First-principles data

| formula | case | method | remark | result |
|---|---|---|---|---|
| clean aluminum (111) surface | ordered monolayer of the thiol C10H5F17S (R-SH → RS* + ½ H2, R = 1H,1H,2H,2H-perfluorodecyl) | r2SCAN+rVV10 on rev-vdW-DF2 geometries | this kind of calculation missed its lab check | coverage Γ of lowest E per molecule (tested at 2.42, 2.9 and 3.63) 3.63 molecules/nm² |
| clean monoclinic ZrO2(001) | ordered monolayer of the sulfonic acid C4H10O3S (R-SO3H → RSO3* + H*, R = butyl, H* on a surface anion) | BEEF-vdW on rev-vdW-DF2 geometries | this kind of calculation missed its lab check; at one density or more, includes a rearrangement of the surface | more stable of the coverages 2.48 and 3.73 by energy per molecule 2.48 molecules/nm² |
| clean platinum (111) surface | ordered monolayer of the sulfonic acid C10H5F17O3S (R-SO3H → RSO3* + ½ H2, R = 1H,1H,2H,2H-perfluorodecyl) | BEEF-vdW on rev-vdW-DF2 geometries | this kind of calculation missed its lab check; at one density or more, includes a rearrangement of the surface | coverage Γ of lowest E per molecule (tested at 2.5, 3 and 3.75) 2.50 molecules/nm² |
| clean (001) surface of tetragonal, β-Mo2N-structured W2N | ordered monolayer of the thiol C4H10S (R-SH → RS* + ½ H2, R = butyl) | optB88-vdW on rev-vdW-DF2 geometries | this kind of calculation missed its lab check | more stable of the coverages 3.64 and 5.46 by energy per molecule 5.46 molecules/nm² |
| bare rutile TiO2(110) | ordered monolayer of the carboxylic acid C12H25NO2 (R-COOH → RCOO* + H*, R = 11-aminoundecyl, H* on a surface anion) | rev-vdW-DF2 | this kind of calculation missed its lab check; sensitive to the slab's thickness; at one density or more, not every molecule is bonded to the surface; at one density or more, protons moved, so the layer isn't quite the equation's product | coverage Γ of lowest E per molecule (tested at 2.61, 3.49 and 5.23) 2.61 molecules/nm² |
| adsorbate-free RuAl(110) | ordered monolayer of the phosphonic acid C6H7O3P (R-PO(OH)2 → RPO3H* + ½ H2, R = phenyl) | optB88-vdW on rev-vdW-DF2 geometries | this kind of calculation missed its lab check; r2SCAN+rVV10's magnetism here may be an artefact; at one density or more, a ring has leant over, and binds through its carbons | more stable of the coverages 3.19 and 3.99 by energy per molecule 3.99 molecules/nm² |
| clean molybdenum (110) surface | ordered monolayer of the carboxylic acid C13H10O2 (R-COOH → RCOO* + ½ H2, R = biphenyl-4-yl) | optB88-vdW on rev-vdW-DF2 geometries | this kind of calculation missed its lab check; at one density or more, a carboxylate has bent over, and binds through its carbon too | coverage Γ of lowest E per molecule (tested at 3.58, 4.09 and 4.77) 3.58 molecules/nm² |
| clean tantalum (110) surface | ordered monolayer of the alkyne C14H26 (R-C≡CH → RCC* + ½ H2, R = dodecyl) | r2SCAN+rVV10 on rev-vdW-DF2 geometries | this kind of calculation missed its lab check | coverage Γ of lowest E per molecule (tested at 3.72, 4.35 and 5.21) 3.72 molecules/nm² |